Calculations on Mg2GeO4 [P-3m1, trigonal] (biaxial ε∥ = -1%, (0001) plane) with rigid-ion Morse (force field) yield an E_strained − E_unstrained of 1.467 meV atom⁻¹ and an avg. in-plane stress (+ = tension) of -2.126 GPa.